[RPBE on rescaled r²SCAN geometries (VASP)] Ag (Fm-3m), Zr on Ag's site at the coherent twin boundary on (111) (remark: not checked against measurements): segregation energy at the site closest to the fault plane (negative = bound) = 0.023 eV, E_seg at the most stable site near the fault, negative for binding = -0.001 eV
[r²SCAN+rVV10 on rescaled rev-vdW-DF2 geometries] one zinc atom incorporated on the nickel sublattice of NiAl at 1.4 Å below the aluminum-terminated (100) face (remark: the same calculation in rev-vdW-DF2 missed its lab check on pure metals): seg. energy (ref. like site at depth 4.3 Å, negative favors this site) = 0.00 eV
[RPBE on rescaled r²SCAN geometries (VASP)] scandium trialuminide (Al₃Sc) (Pm3̄m), Ni replacing Al at the coherent twin interface with (111) twin plane, a mirror twin (remark: not checked against measurements): segregation energy at the site closest to the fault plane (negative = bound) = -0.141 eV
[PBEsol on r²SCAN geometries] titanium (Ti) (P6₃/mmc), substitutional As solute on the Ti site at the (0001) deformation fault (I2) (remark: not checked against measurements; the reference site may not be converged): segregation energy at the site closest to the fault plane (negative = bound) = -0.385 eV
[PBEsol on rescaled r²SCAN geometries (VASP)] boron monophosphide (BP) (F4̄3m), Ti replacing B at the coherent twin interface with (111) twin plane, a rotation twin, charge +1 (remark: not checked against measurements; uncertain by about 0.005 eV from the potential step across the fault): dopant segregation energy at the site closest to the fault plane, taken from the side of the polar fault with the lower dopant energy, negative values meaning segregation is favored = 0.180 eV, dopant segregation energy at the most favorable site near the fault, taken from the side of the polar fault with the lower dopant energy, negative values meaning segregation is favored = -0.227 eV
[RPBE on r²SCAN geometries] Hf (P63/mmc), interstitial H at the I2 stacking fault on (0001) (remark: not checked against measurements): ΔE_seg, most favourable site in the fault, negative values favouring segregation = -0.307 eV
[RPBE on r²SCAN geometries] platinum (Pt) (Fm3̄m), Be_Pt at the unstable stacking fault along the 1/6[112̄] slip path on (111) (remark: not checked against measurements): segregation energy at the site closest to the fault plane (negative = bound) = 0.066 eV, E_seg at the most stable site near the fault, negative for binding = -0.031 eV
[r²SCAN+rVV10 on rescaled rev-vdW-DF2 geometries] Ir in place of one Si atom 2.6 Å below the Si/Ti-terminated Ti5Si3(0001) surface (remark: the same calculation in rev-vdW-DF2 missed its lab check on pure metals; the slab may have a lower magnetic state; not fully relaxed; reference state: run without spin, though it may be magnetic): seg. energy (ref. like site at depth 5.1 Å, negative favors this site) = -0.39 eV
[RPBE on rescaled rev-vdW-DF2 geometries] In in place of one N atom in the top plane of the TiN(100) surface, In relaxes off the site (remark: the same calculation in rev-vdW-DF2 missed its lab check on pure metals; run without spin, though it may be magnetic; reference state: run without spin, though it may be magnetic): seg. energy (ref. like site at depth 4.3 Å, negative favors this site) = -8.09 eV
[PBEsol on r²SCAN geometries] gold (Au) (Fm3̄m), Fe_Au at the unstable stacking fault along the 1/6[112̄] slip path on (111) (remark: not checked against measurements): segregation energy at the site closest to the fault plane (negative = bound) = 0.083 eV, E_seg at the most stable site near the fault, negative for binding = 0.004 eV
[r²SCAN+rVV10 on rescaled rev-vdW-DF2 geometries] Si-terminated IrSi(011) surface with one Si atom at 2.7 Å depth replaced by Rh, axes b < a < c (remark: the same calculation in rev-vdW-DF2 missed its lab check on pure metals; a whole plane shifted sideways, so it may depend on the slab's size; reference state: a whole plane shifted sideways, so it may depend on the slab's size): seg. energy (ref. like site at depth 4.5 Å, negative favors this site) = 0.35 eV
[PBEsol on r²SCAN geometries] ruthenium monoaluminide (RuAl) (Pm3̄m), substitutional V on the Ru sublattice at an anti-phase boundary on (110), with a shift of 1/2[1-11], after sliding sideways from the ideal structure (remark: not checked against measurements; the guest's magnetic state differs between sites; this method finds another magnetic state): segregation energy at the site closest to the fault plane (negative = bound) = -0.232 eV